Calculated properties

Compound; System; Method; Remark; C_Q(¹⁷O) [MHz]
low-density amorphous InGaZnO4 (4.75 g/cm³); O atom (bonded to 1 In and 2 Zn at 1.84 to 2.07 Å), defect-free, melt-quenched sample 3; r2SCAN with semicore states; "such values missed their lab check; a learned potential made the glass"; 4.70